Computed values

Within DFT (PBEsol), Sc3In2GaN6 (space group P2/m) (remark: doubtful: two programs disagree under PBEsol) is found to have an average electronic part of the relative permittivity of 11.86 and a directionally averaged long-wavelength refractive index of 3.444.
Within r²SCAN+D4, InGa2AlAs4 (space group P-42m) (remark: doubtful) is found to have an average electronic part of the relative permittivity of 10.89 and a directionally averaged long-wavelength refractive index of 3.300.
HgZn2S3 (space group R3m) was studied in DFT (PBEsol) (remark: doubtful), where its average electronic part of the relative permittivity equals 7.471, its directionally averaged lattice thermal conductivity κL at 300 K equals 2.677 W/(m K), its in-plane (⊥ c) lattice thermal conductivity at 300 K equals 3.295 W/(m K), its lattice contribution to the c-axis thermal conductivity at 300 K equals 1.443 W/(m K), its κl,avg (300 K, no isotope scattering) equals 2.764 W/(m K) and its directionally averaged long-wavelength refractive index equals 2.733.
Within r²SCAN+D3(BJ), NaAg2ScCl6 (space group R-3) (-1% uniaxial strain along [1-100]) is found to have an average electronic part of the relative permittivity of 3.451 and a directionally averaged long-wavelength refractive index of 1.858.
Within r2SCAN meta-GGA, CdHgC4N4Se3S (space group P1) is found to have an average electronic part of the relative permittivity of 3.520 and a directionally averaged long-wavelength refractive index of 1.876.
CsLaHgBr6 (space group P312) (at 1 GPa) was studied in DFT-LDA, where its average electronic part of the relative permittivity equals 3.609, its directionally averaged long-wavelength refractive index equals 1.900 and its linear birefringence (e-ray index minus o-ray index) equals -0.135.
RbScTeSe (space group P1) was studied in DFT (PBEsol), where its average electronic part of the relative permittivity equals 7.549 and its directionally averaged long-wavelength refractive index equals 2.748.
Within SG4, BeZnCd4S6 (space group Cm) is found to have an average electronic part of the relative permittivity of 6.039 and a directionally averaged long-wavelength refractive index of 2.458.